DFT results

Compound	Space group	Theory	Volume [Å³ per atom]
Al2BP3	Imm2	r2SCAN+D3(BJ)	17.1